Calculated properties

r²SCAN+rVV10, averaged at 300 K run on SnCsBrCl2 (P4/mbm, tetragonal) finished: average effective mass of holes = 0.13 m_0
r²SCAN+U+rVV10, averaged at 300 K run on cubic perovskite MnRbCl3 finished: average effective mass of holes = 2.49 m_0
a calculation of effective masses (r²SCAN on HSE06's structure, without spin-orbit coupling) run on La3ONSe2 (C2/m, monoclinic) finished: average effective mass of holes = 2.92 m_0, electron density-of-states effective mass = 1.21 m_0, electron effective mass in the lightest direction = 0.52 m_0, electron effective mass in the heaviest direction = 2.54 m_0, energy separation to the next conduction band at the CBM = 0.49 eV, hole DOS mass = 4.58 m_0
r²SCAN, averaged at 300 K run on AlPS4 (P-42c) finished: average effective mass of holes = 1.48 m_0
r²SCAN, averaged at 300 K run on RuSc2PdTe2 (P-4m2, tetragonal) finished: average effective mass of holes = 0.35 m_0
r²SCAN+rVV10, averaged at 300 K run on BiNaS2 (I41/amd, tetragonal) finished: average effective mass of holes = 0.16 m_0
r²SCAN, averaged at 300 K run on Ga2CuGe2P5 (C2, monoclinic) finished: average effective mass of holes = 0.31 m_0
r²SCAN, averaged at 300 K run on ZnMgCaN2 (P3m1, trigonal) finished: average effective mass of holes = 0.87 m_0
r²SCAN+rVV10, averaged at 300 K run on HoNaS2 (R-3m, rhombohedral) finished: average effective mass of holes = 0.99 m_0
r²SCAN, averaged at 300 K run on Li5SbSe (P4/mmm, tetragonal) finished: average effective mass of holes = 0.35 m_0
r²SCAN+rVV10, averaged at 300 K run on Tl3In5Se8 (P422) finished: average effective mass of holes = 0.47 m_0
r²SCAN, averaged at 300 K run on CdCa2Li6O6 (R-3, rhombohedral) finished: average effective mass of holes = 4.65 m_0